r2SCAN on HSE06 geometries gives a substitutional Ir impurity at the Si site in quartz (silicon dioxide) in P3221 (charge -2, spin 1/2, about C1 symmetry, nucleus: O with 1 Si at 1.58 Å and 1 Ir at 2.05 Å, part of the defect, 2.05 Å from the atom with the most spin) (remark: the sign means little, as η is near 1) a quadrupole coupling eQVzz/h of ¹⁷O of -3.65 MHz. PBEsol on HSE06 geometries predicts that N on O's site next to Nb on Hf's site in monoclinic HfO2 in P21/c (charge -1, spin 1/2, on the O site with 4 Hf at a mean 2.20 Å, about C1 symmetry, nucleus: O with 2 Hf at 2.03 to 2.12 Å and 1 Nb at 2.10 Å, 2.1 Å from the atom with the most spin) (remark: the sign means little, as η is near 1) has a quadrupole coupling eQVzz/h of ¹⁷O of 1.08 MHz. r2SCAN on HSE06 geometries gives a substitutional Y impurity at the Zr site in zircon-type ZrSiO4 (charge +1, spin 1, about C1 symmetry, nucleus: O with 1 Si at 1.66 Å and 2 Zr at 2.22 to 2.29 Å, 6.87 Å from the atom with the most spin) (remark: the sign means little, as η is near 1) a quadrupole coupling eQVzz/h of ¹⁷O of 3.81 MHz. r2SCAN on HSE06 geometries gives a substitutional Ni impurity at the Si site in sinoite (disilicon dinitride oxide) (charge -2, spin 1, about C1 symmetry, nucleus: O with 1 Si at 1.57 Å and 1 Ni at 1.88 Å, 1.88 Å from the atom with the most spin) a quadrupole coupling eQVzz/h of ¹⁷O of -2.39 MHz and a net spin on the atom (in its Voronoi cell) of 0.058 electrons.